When magnesium-site hafnium in cubic magnesium zinc selenide (MgZn$_7$Se$_8$) (space group F$\bar{4}$3m, #216) (ordered alloy) is calculated with HSE06 hybrid DFT, the shortest Hf–Se bond length, q = +2 is 2.52 angstrom, the displacement of Hf from the lattice site in charge state +2 is 0.03 angstrom, the shortest Hf–Se bond length, q = +1 is 2.58 angstrom and the displacement of Hf from the lattice site in charge state +1 is 0.02 angstrom.